[r²SCAN+rVV10] Mg3SbAs [No. 65]: net moment = 0.00 μB/atom
[r²SCAN+rVV10] rubidium indium diselenide (RbInSe2) [No. 166]: energy of formation = -1.04 eV/atom